Crystal, System, Method, Remark, Result
amorphous HfO2 with a surface OH density of 6.7 nm⁻², "surface Hf atom (bonded to 6 O, and to F of the adsorbate; 3.3 Å below the adsorbate-free surface's top heavy atom) beside intact adsorbed CHF3, coverage = 0.84/nm2", HSE06 ΔSCF on r2SCAN+rVV10 geometries, "its lab check passed, but had no case like this; one small patch, and a learned potential made the glass; its calibration, in a metal, may not carry over; less sure for a transition metal in a compound", Hf 4f7/2 core-electron binding energy (CEBE) from the adsorbate-free substrate's vacuum level on a scale anchored to one measured line 20.83 eV
α-cristobalite SiO2 (101) with silanol number α_OH = 4.9 nm⁻² (single silanols), "Hf atom (in C12H29HfO4; bonded to 4 O, and to 2 O of the surface) of reacted Hf(OiPr)4 (turned into C12H29HfO4 (with H from the slab, on O)), coverage = 0.61/nm2", PBEsol ΔSCF on r2SCAN+rVV10 geometries, "its lab check passed, but had no case like this; its calibration, in a metal, may not carry over; other products may be lower; less sure for a transition metal in a compound", Hf 4f7/2 core-electron binding energy (CEBE) from the adsorbate-free substrate's vacuum level on a scale anchored to one measured line 21.07 eV
"hydroxylated anatase TiO2(001), with 4.7 terminal OH per nm²", "Hf atom (in C8H25HfN4; bonded to 4 N, and to 2 O of the surface) of reacted Hf(NMe2)4 (turned into C8H25HfN4 (with H from the slab, on O and Ti)), coverage 0.78 per nm²", HSE06 ΔSCF on r2SCAN+rVV10 geometries, "its lab check passed, but had no case like this; the real surface's full reconstruction is left out; its calibration, in a metal, may not carry over; other products may be lower; less sure for a transition metal in a compound", Hf 4f7/2 core-electron binding energy (CEBE) from the adsorbate-free substrate's vacuum level on a scale anchored to one measured line 21.43 eV
wurtzite (B4) ZnO with a bare (10-10) surface, "Hf atom (in Cl2Hf; bonded to 2 Cl, and to 4 O of the surface) of the adsorbed product of the step HfCl3* → HfCl2* + Cl* (earlier: HfCl4 dissociates at its bond to Cl), coverage = 0.75/nm2", PBEsol ΔSCF on r2SCAN+rVV10 geometries, "its lab check passed, but had no case like this; its calibration, in a metal, may not carry over; the product may have lower forms; less sure for a transition metal in a compound", Hf 4f7/2 core-electron binding energy (CEBE) from the adsorbate-free substrate's vacuum level on a scale anchored to one measured line 21.51 eV
"Si(100)-(2×1), with one NH2 and one H on each dimer, and every NH2 on the same side of the row", "Hf atom (in C9H24HfN3; bonded to 3 N, and to 2 N of the surface) of the adsorbed product of the step N-H* + Hf(NEtMe)4 → N-Hf(NEtMe)3* + HNEtMe, coverage 0.85 per nm²", r2SCAN ΔSCF on r2SCAN+rVV10 geometries, "its lab check passed, but had no case like this; its calibration, in a metal, may not carry over; the product may have lower forms; less sure, as electrons probably drifted into a level that the hole pulls down; less sure for a transition metal in a compound", Hf 4f7/2 core-electron binding energy (CEBE) from the adsorbate-free substrate's vacuum level on a scale anchored to one measured line 19.29 eV
(0001) surface of β-Si3N4 with NH2 and NH coverages of 6.0 and 6.0 nm⁻², "Hf atom (in BCl2H5HfN3; bonded to 3 N, and to 4 N of the surface) of the adsorbed product of the step Hf-N-H* + BCl3 → Hf-N-BCl2* + HCl (earlier: HfCl4 binds at N-H and loses Cl as HCl, then NH3 replaces the grafted group's Cl with NH2, releasing HCl (three times)), coverage = 0.67/nm2", r2SCAN ΔSCF on r2SCAN+rVV10 geometries, "its lab check passed, but had no case like this; its calibration, in a metal, may not carry over; the product may have lower forms; less sure for a transition metal in a compound", Hf 4f7/2 core-electron binding energy (CEBE) from the adsorbate-free substrate's vacuum level on a scale anchored to one measured line 19.44 eV
(110) surface of molybdenum with a 2×1 superstructure of oxygen in threefold hollows at half-monolayer coverage, "Hf atom (bonded to 4 Br, and to 2 O of the surface) of intact adsorbed HfBr4, coverage = 0.89/nm2", r2SCAN ΔSCF on r2SCAN+rVV10 geometries, "its lab check passed, but had no case like this; partly dissociated, with a bond stretched by over 18%; its calibration, in a metal, may not carry over; less sure for a transition metal in a compound", Fermi-referenced Hf 4f7/2 XPS binding energy calibrated to a single measured peak 16.34 eV
hydroxyl-terminated α-Al2O3(0001) at a bridging OH coverage of 15.3 nm⁻², "Hf atom (in C13H17HfO; bonded to O and 6 C, and to 3 O of the surface) of the adsorbed product of the step O-H* + Hf(MeCp)2Me(OMe) → O-Hf(MeCp)2(OMe)* + CH4, coverage = 0.73/nm2", r2SCAN ΔSCF on r2SCAN+rVV10 geometries, "its lab check passed, but had no case like this; its calibration, in a metal, may not carry over; the product may have lower forms; less sure for a transition metal in a compound", Hf 4f7/2 core-electron binding energy (CEBE) from the adsorbate-free substrate's vacuum level on a scale anchored to one measured line 20.06 eV